DFT results

| Crystal | Symmetry | System | Theory | Remark | Result |
|---|---|---|---|---|---|
| SiH2I2 adsorbed on Ni/Si-terminated NiSi(111) precovered with 8.6 CO per nm² | - | 1.16 nm² cell | rev-vdW-DF2 | the surface itself rearranges; it may split as it lands | longest I-Si bond length within the adsorbate 2.47 Å; longest Si-H bond length within the adsorbate 1.49 Å |
| W2N (ditungsten nitride) | I41/amd, No. 141 | suspended 0.59 nm diameter [001]-oriented nanowire, 18 atoms per unit cell, composition W12N6 | RPBE on rescaled r²SCAN geometries | functionals differ widely on its moments | density of states at the Fermi level (broadened, with the Fermi level inside its gap) 0.276 states/(eV atom) |